First-principles data

Formula & Symmetry & Functional & Result \\
\hline
BaCoRhGe2 & I-4m2 & SevenNet-l3i5 (machine-learned potential) & Voigt–Reuss–Hill shear modulus 26.85 GPa; Young's modulus (Voigt–Reuss–Hill average) 69.74 GPa; single-crystal elastic constant C11 109.7 GPa; single-crystal elastic constant C12 37.53 GPa; single-crystal elastic constant C13 44.06 GPa; single-crystal elastic constant C33 64.29 GPa \\
orthorhombic ordered Mg$_{0.5}$Cd$_{0.5}$Se & Pmn2$_1$ & LDA & cell volume per atom 24.3 Å3/atom \\